Computed values

MgZrIrCo (P42/mmc) by MACE-MPA-0 (machine-learned potential) -> volume 15.8 Å³/atom
MgCuSe₂ (No. 187) by PET-MAD-S 1.6 (machine-learned potential) -> volume 22.0 Å³/atom
SnSiGe2 (Pmm2) by DFT (PBEsol) -> volume 24.8 Å³/atom
dialuminium titanium pentaoxide (No. 58) by rigid-ion Morse (force field) -> volume 11.8 Å³/atom
Sc₄AuAg₂Cd (No. 166) by DFT (PBEsol) -> volume 19.6 Å³/atom
Pd₅Al (No. 59) by PET-OMAD-S (machine-learned potential) -> volume 14.3 Å³/atom
CuAu₅ (No. 12) by DFT (PBEsol) -> volume 16.1 Å³/atom
chalcopyrite zinc tin diphosphide (No. 122), +2% (001) biaxial strain by DFT (PBEsol) -> volume 22.7 Å³/atom